## In2Al2SbAs2P [Pmm2], 3 + 3 superlattice
GGA-PBE results
mean distance from P to its 4 nearest neighbours: 2.531 Å

## WSeTe, isolated sheet, bilayer, 0° twist, Se atop W
rev-vdW-DF2 results
remark: doubtful
ionization energy: 4.33 eV

## RuPd [R-3m, rhombohedral], 1/1 superlattice
GGA-PBE results
density of states within about 0.4 eV of the Fermi level: 1.393 states/eV per atom
Drude plasma energy (mean over directions): 7.263 eV
Drude plasma energy (in the basal plane): 7.230 eV
Drude plasma energy (along c): 7.329 eV
resistivity times mean free path, ρλ (mean over directions): 4.878 10⁻¹⁶ Ω m²
resistivity times mean free path, ρλ (in the basal plane): 5.040 10⁻¹⁶ Ω m²

## InS, sheet, two layers, parallel, S over In
PBE+D3(BJ) results
electron affinity: 4.68 eV